First-principles data

| crystal | symmetry | method | surface energy γ [J/m²] |
|---|---|---|---|
| tetragonal Ca3Hf5C5O3(001) surface | P4/mmm | DFT-PBEsol | 0.58 |